MnNd2O6Rh (P21/c, no. 14), (010) facet by r2SCAN meta-GGA (remark: about 0.4 eV less on a face of like energy; 4f levels left out) => electron affinity Eea calculated with a semilocal XC functional 4.61 eV, ionization potential (semilocal DFT) 5.06 eV
Cu2CdSiTe2Se2 (C2), (100) surface by r²SCAN+rVV10 => electron affinity Eea calculated with a semilocal XC functional 3.91 eV, ionization potential (semilocal DFT) 4.64 eV
scheelite CaO4W, (001) facet by r²SCAN+rVV10 => electron affinity Eea calculated with a semilocal XC functional 3.34 eV, ionization potential (semilocal DFT) 7.91 eV
BNdO3 (P-1, no. 2), (010) facet by r²SCAN+rVV10 (remark: about 1.8 eV less on a face of like energy; 4f levels left out) => electron affinity Eea calculated with a semilocal XC functional 1.96 eV, ionization potential (semilocal DFT) 7.46 eV